Compound	Space group	System	Method	Remark	Result
potassium platinum hydride (K2PtH4)	I4/mmm	(100) facet, 8.5 Å thick	PBEsol	-	electron affinity 2.35 eV
SnSi11	C2	-	r2SCAN	-	calculated bandgap 0.70 eV
hafnium tantalum carbide (HfTa2C3)	P-3m1	(10-10) facet, 8.3 Å thick	PBEsol	-	work function Φ 4.53 eV
TiAl4 intermetallic	R-3m	(11-20) facet, 7.3 Å thick	r2SCAN	doubtful	density of states N(E) averaged over approximately EF ± 0.2 eV 0.500 states/eV per atom